Ca3Ru2Zn9 (space group Immm, No. 71) was studied in r2SCAN, where its colour CIELAB (L*) equals 82, its colour CIELAB (a*) equals 1, its colour CIELAB (b*) equals 0.00 and its colour CIELAB (C*) equals 1.
C32H26O2 (space group P-1, No. 2) was studied in r2SCAN+rVV10, where its electron density of states mass equals 6.5 m_e, its effective density of conduction states at 300 K equals 4.2e+20 per cm³, its distance to the next conduction band equals 0.88 eV, its hole mass equals 5.8 m_e, its hole density of states mass equals 4.9 m_e and its effective density of valence states at 300 K equals 2.7e+20 per cm³.
Sr2Rh4Sn3Sb (space group P-4m2, No. 115) was studied in r2SCAN, where its electrons per atom (filled shells, Sb 5s) equals 1.6, its band centre from the Fermi level (filled shells, Sb 5s) equals -10.06 eV, its electrons per atom (filled shells, Sb 5p) equals 3.5 and its band centre from the Fermi level (filled shells, Sb 5p) equals -3.64 eV.
Zr3Ru3Ge2B (space group P-62m, No. 189) was studied in r2SCAN, where its mean Bader charge (Zr) equals 1.63 e, its mean Bader charge (Ru) equals -0.67 e, its mean Bader charge (Ge) equals -1.16 e and its mean Bader charge (B) equals -0.55 e.